r2SCAN predicts that ZrTiCSe [P6$_3$mc, no. 186] has a states at the Fermi level of 0.23 per eV per atom.
r2SCAN predicts that CaNi$_4$Zn$_8$ [I4/mmm, no. 139] has a reflectance (450 nm) of 55 %, a reflectance (550 nm) of 54 %, a reflectance (633 nm) of 56 % and a reflectance (650 nm) of 56 %.
r2SCAN gives ZnGa$_8$ [I4/mmm, no. 139] a plasma frequency of 11.28 eV, a rms Fermi velocity of 15.1 ×10⁵ m/s, a resistivity times mean free path of 6.16 ×10⁻¹⁶ Ω m², a lowest plasma frequency of 10.46 eV, a highest plasma frequency of 12.76 eV and a resistivity times mean free path along best axis of 4.90 ×10⁻¹⁶ Ω m².
r²SCAN+rVV10 gives C$_{14}$H$_{14}$AgClN$_4$O$_6$ [C2/c, no. 15] a bulk modulus of 24 GPa.
r²SCAN+rVV10 shifted to the HSE06 gap predicts that TlYSeS [P$\bar{6}$m2, no. 187] has a refractive index at long wavelengths of 2.64, an electronic permittivity of 6.99, a refractive index at 589 nm of 2.85, a birefringence at long wavelengths of 0.099, a birefringence at 589 nm of 0.121 and an onset of direct absorption at 1 per μm of 3.22 eV.
r²SCAN+rVV10 predicts that C$_{15}$H$_{17}$Cl$_2$NO$_2$ [P$\bar{1}$, no. 2] has a field gradient Vzz (N) of -10.9 ×10²¹ V/m², a field gradient's asymmetry (N) of 0.05, a quadrupole coupling size (N) of 5.38 MHz and a highest NQR line (N) of 4.11 MHz.
r2SCAN predicts that Ag$_5$HgSbO$_6$ [P$\bar{3}$1c, no. 163] has an electrons per atom (filled shells, Ag 4d) of 9.8, a band centre from the Fermi level (filled shells, Ag 4d) of -3.03 eV, an electrons per atom (filled shells, Hg 5d) of 9.9, a band centre from the Fermi level (filled shells, Hg 5d) of -5.45 eV, an electrons per atom (filled shells, Sb 5s) of 0.7 and a band centre from the Fermi level (filled shells, Sb 5s) of -8.81 eV.
r²SCAN shifted to the HSE06 gap gives RhSi3As2 [P1] a refractive index at 589 nm (at 30° from c) of 4.28, a refractive index at 589 nm (at 38° from a) of 4.76 and a refractive index at 589 nm (at 11° from b) of 4.86.
r2SCAN predicts that Pr2 S5 U1 [Pnma] has a hole mass (along b) of 1.3 m_e, a hole mass (along c) of 7.0 m_e and a hole mass (along a) of 25 m_e.
r2SCAN gives V$_{12}$PtGa$_3$ [Pmmm, no. 47] a calculated band gap of 0.00 eV.
r2SCAN predicts that LaAu4Zn2 [I4/mmm] has a states at the Fermi level per eV per atom of its element (La 5d) of 0.89, a states at the Fermi level per eV per atom of its element (La 4f) of 0.12, a states at the Fermi level per eV per atom of its element (Au 5d) of 0.062 and a states at the Fermi level per eV per atom of its element (Zn 3d) of 0.006.
r²SCAN+rVV10 predicts that C$_{20}$H$_{20}$N$_4$ [P$\bar{1}$, no. 2] has a formation energy of 0.01 eV per atom.
r2SCAN predicts that Mg$_2$Rh$_5$Si$_2$Sb [P4/mbm, no. 127] has a volume of 15.3 Å³ per atom.
r²SCAN+U predicts that NiCrO$_3$ [P$\bar{1}$, no. 2] has a volume of 9.6 Å³ per atom.
HSE06 predicts that SrCuTeO$_6$ [P312, no. 149] has a calculated least direct gap of 1.75 eV and a calculated band gap with spin-orbit coupling of 1.64 eV.
r2SCAN predicts that FeCoSi2 [Cm] has an elastic constant (C44) of 118 GPa, an elastic constant (C55) of 148 GPa, an elastic constant (C66) of 147 GPa, an elastic constant (C15) of -22.5 GPa, an elastic constant (C25) of -9.8 GPa and an elastic constant (C35) of -6.8 GPa.